Calculated properties

atomic S on the Al-terminated θ-CuAl2(001) surface (1.4 sulfur atoms per square nanometre, energetically most favourable site) was studied in RPBE on rescaled rev-vdW-DF2 geometries (remark: the same calculation in rev-vdW-DF2 missed its lab check on pure metals), where its E_ads(S) vs. H2S(g) − H2(g) (exothermic if < 0) equals -1.88 eV.
Within transition-state theory on ωB97M-V//r2SCAN+rVV10, the reaction H* + H* → H2(g) (recombinative desorption) at neighbouring atoms of two dimers in one row (Si-H and Si-H) on Si(001)-(2×1):H with one Sn atom at the nearest non-bonded equivalent top-layer site to the reaction site (2.36 nm² simulation cell) (remark: r2SCAN+rVV10 missed its lab check on barriers) is found to have a decadic logarithm of the kinetic constant for passing over the barrier, k in s⁻¹, at 400 °C of -6.7, a decadic logarithm of the kinetic constant for passing over the barrier, k in s⁻¹, at 600 °C of -1.9, a decadic logarithm of the kinetic constant for passing over the barrier, k in s⁻¹, at 800 °C of 1.1 and a decadic logarithm of the kinetic constant for passing over the barrier, k in s⁻¹, at 1000 °C of 3.2.